Ir5Pt in Cmmm
functional: HSE06
calculated energy gap: 0.00 eV

AgCu in R-3m, no. 166
functional: HSE06
calculated energy gap: 0.00 eV

B3Al2As4Sb in R3m, no. 160
functional: TM
calculated energy gap: 0.30 eV

GeSi5 in Imm2, no. 44, -2.25% [010] uniaxial strain
functional: HSE06
calculated energy gap: 0.87 eV

LaPO3 in R3m
functional: MS2
calculated energy gap: 3.76 eV

La2Hf2O7 in C2/m
functional: LDA
calculated energy gap: 3.91 eV
measured: La2Hf2O7 (amorphous): optical gap = 5.43 eV (film, indirect, annealed at 850 C, transmittance Tauc plot)

Ti2Ta2Cr in P-1
functional: HSE12s
calculated energy gap: 0.00 eV

silver aluminum sulfide (AgAlS2) in P3m1, no. 156, shear strain of +1.12% between the [0001] and [11-20] directions
functional: HSE06
calculated energy gap: 2.85 eV
measured: unstrained AgAlS2 (chalcopyrite, I-42d): band gap = 3.13 eV